Computed values

CdZnSe$_{2}$ (Cm, No. 8), (010)-oriented surface, 8.3 Å slab; DFT (PBEsol); ionization energy 5.80 eV